Calculated properties

1. Ca₃MgHg₄As₄ (calcium magnesium mercury arsenide) in #1: r²SCAN (remark: doubtful: the cell and its end members may not have kept one structure) mixing energy relative to CaHgAs and MgHgAs in the C2/m structure 43.14 meV atom⁻¹